Calculated properties

formula  system  functional  Si-N WBO (bond to leaving group)  net atomic charge of the silicon centre from intrinsic atomic orbitals [e]  partial charge on the leaving nitrogen from intrinsic atomic orbital analysis [e]  Wiberg bond index of the newly formed Si–F bond
intermediate in the aqueous cleavage of the Si-N bond of Si(NHSiH3)2(OH)-NHSiH3 (a cluster model of silicon nitride) by F⁻ with NH4⁺  3 further explicit waters, etchant at 1 mol/L, its parts already together, associative path; at this point: adduct  ωB97M-V/SMD//B3LYP-D4  0.41  1.78  -0.95  0.45